Simulation summary

With r²SCAN+rVV10, we obtain for a surface O atom (bonded to H and 2 Ti, and to Ti of the adsorbate; donating an H bond to O; 1.2 Å below the adsorbate-free surface's top heavy atom) beside the adsorbed product of the step O-H* + Ti(OEt)4 → O-Ti(OEt)3* + EtOH on hydroxylated (001) surface of anatase TiO2 with 4.7 terminal OH groups per nm² (coverage 0.78 per nm²) (remark: the real surface's full reconstruction is left out; the product may have lower forms) an O-H bond distance of 0.97 Å, a distance from O to its nearest bonded Ti neighbour of 2.07 Å, a distance from O to its farthest bonded Ti neighbor of 2.49 Å, a surface–adsorbate O–Ti bond length of 2.11 Å and a H···acceptor distance of the hydrogen bond donated to O of 2.12 Å.

With r²SCAN+rVV10, we obtain for a surface O atom (bonded to H and 2 Al; donating an H bond to O; 2.5 Å below the adsorbate-free surface's top heavy atom) beside intact adsorbed octafluorocyclobutane on amorphous Al2O3 bearing 7.2 OH groups per square nanometer (coverage 0.90 per nm²) (remark: one small patch, and a learned potential made the glass; the surface is metastable, as it has a lower form; a bond of the surface opens) an O-H bond distance of 1.03 Å, a distance from O to its nearest bonded Al neighbour of 1.78 Å, a distance from O to its farthest bonded Al neighbor of 1.80 Å and a H···acceptor distance of the hydrogen bond donated to O of 1.57 Å.

With r²SCAN+rVV10, we obtain for an O atom (bonded to H and O; accepting an H bond from O, donating an H bond to O) of intact adsorbed H2O2 on hydroxylated monoclinic HfO2(001), with 7.6 bridging OH per nm² (coverage 0.95 per nm²) an O-H bond distance of 1.03 Å, an O-O bond distance of 1.47 Å, a length of the hydrogen bond accepted from oxygen, measured between H and the acceptor of 1.81 Å, a H···acceptor distance of the hydrogen bond donated to O of 1.54 Å and a height along the surface normal, measured from the adsorbate-free slab's topmost heavy atom of 1.5 Å.

With r²SCAN+rVV10, we obtain for a surface O atom (bonded to H and 2 Zr; accepting an H bond from O, donating an H bond to O; 0.2 Å below the adsorbate-free surface's top heavy atom) beside reacted acetic acid (split into C2H3O2 (on Zr) and H (on O)) on hydroxylated monoclinic ZrO2(001), with 7.5 bridging OH per nm² (coverage 0.93 per nm²) (remark: other products may be lower) an O-H bond distance of 1.01 Å, an O-Zr bond distance of 2.14 Å, a length of the hydrogen bond accepted from oxygen, measured between H and the acceptor of 1.85 Å and a H···acceptor distance of the hydrogen bond donated to O of 1.59 Å.

With r²SCAN+rVV10, we obtain for an O atom (in HO2; bonded to H and O; donating an H bond to O) of reacted O2 (turned into HO2 (with H from the slab, on C)) on α-cristobalite SiO2(101) with 4.9 OCH3 per nm² (coverage 0.61 per nm²) (remark: other products may be lower) an O-H bond distance of 0.97 Å, an O-O bond distance of 1.46 Å, a H···acceptor distance of the hydrogen bond donated to O of 1.98 Å and a height along the surface normal, measured from the adsorbate-free slab's topmost heavy atom of 0.2 Å.